compound; symmetry; case; functional; remark; surface energy [J/m2]
NbTa2C3; No. 164; (10-10) surface, 5.4 Å film; PET-OMAD-S (machine-learned potential); -; 3.65
AlGaP2; No. 160; (11-20) surface, 3.9 Å film; GGA-PBE; -; 0.64
K2NiF4-type barium orthoplumbate; -; (001) surface, 19.9 Å film; PBE+D3; doubtful: it includes the strain energy of another functional's geometry; 0.70
rhombohedral lithium niobate; No. 161; (11-20) surface, 7.6 Å film; LDA; -; 1.47
GaAuMg2Li4; No. 160; (11-20) surface, 9.2 Å film; WC; doubtful: it includes the strain energy of another functional's geometry; 0.92
Co2TiHfSb2; No. 160; (11-20) surface, 4.2 Å film; GGA-PBEsol; -; 1.88
lithium thiophosphate (Li3PS4); No. 121; (100) surface, 5.6 Å film; GGA-PBE; -; 0.41
NiAl3; Pnma; (010) surface, 3.7 Å film; MACE-MPA-0 (machine-learned potential); -; 1.49
Be2CaAs2; No. 164; (11-20) surface, 3.9 Å film; PET-OMat-S+D3(BJ) (machine-learned potential); -; 0.88
AuCa3; No. 62; (100) surface, 11.7 Å film; GGA-PBEsol; -; 0.68
B2NP; No. 160; (11-20) surface, 5.8 Å film; GGA-PBEsol; doubtful: it includes the strain energy of another functional's geometry; 0.22
Sn2CuAu; No. 187; (11-20) surface, 10.6 Å film; r²SCAN; doubtful: it includes the strain energy of another functional's geometry; 0.76